Compound  Symmetry  Theory  Result
KAg3TeSe  C2/m  r2SCAN+rVV10  total magnetic moment per atom 0.00 μB per atom
Pd5ZnAl2  Pbam  r2SCAN+rVV10  volume per atom 14.1 Å³/atom
Mg2CdZnS4  I-42m  Boltzmann equation in r2SCAN  Wigner coherence term as a fraction of the total lattice thermal conductivity at 300 K (r2SCAN, Boltzmann transport) 1.00 %; lattice thermal conductivity anisotropy ratio κ_max/κ_min at 300 K (BTE, r2SCAN) 1.34; lowest principal lattice thermal conductivity at 300 K from the phonon Boltzmann equation with r2SCAN force constants 8.12 W/m-K; average relative linewidth ⟨Γ/ω⟩ at 300 K from the r2SCAN phonon Boltzmann equation 1.20 %; average κ_L (r2SCAN, 300 K) 9.98 W/m-K
Ag2InGaTe4  I-4  AMSET without the carriers' screening of phonons (r2SCAN's bands fitted to HSE06's, with spin-orbit coupling)  Seebeck coefficient calculated with AMSET at 900 K and a hole concentration of 10¹⁹ cm⁻³ 418 μV K⁻¹; 1/τ_POP (holes, pure crystal, 900 K) 96.4 per ps; POP share of the total hole scattering rate at 900 K (pure crystal) 87 %